DFT-r2SCAN predicts that ZnGa3Al4 (Imm2, #44) has a heat of formation of 0.10 eV per atom.